Calculated properties

Calculations on the reaction O-H* + SiH4 → O-SiH3* + H2 (first ligand exchange) on hydroxyl-covered α-Al2O3(0001) surface bearing 15.3 bridging OH groups nm⁻² (1.37 nm² surface cell) with rev-vdW-DF2//r2SCAN+rVV10 (remark: r2SCAN+rVV10 missed its lab check on barriers) yield an activation barrier (from the adsorbed state) of 1.48 eV, a transition-state energy (relative to the separated reactants) of 1.22 eV, a reverse barrier (from the adsorbed products) of 0.68 eV and an overall barrier (largest rise from any state to a later one, desorption included) of 1.48 eV. With r2SCAN with half a core hole, we obtain for an O atom (neighbours Ga at 1.88 Å (which has 4 O), Ga at 1.93 Å (5 O), Zn at 1.93 Å (4 O)) in amorphous In-Ga-Zn-O (In:Ga:Zn = 1:3:2) (sample 1, generated by quenching, no defect introduced, smeared by 1 eV, energy axis anchored to the peak position measured for ZnO) (remark: not checked against measurements; a learned potential made the glass) a peak cross-section of the O K-edge absorption (1st of 2 peaks) of 1.35 Mb and a peak cross-section of the O K-edge absorption (2nd of 2 peaks) of 0.51 Mb.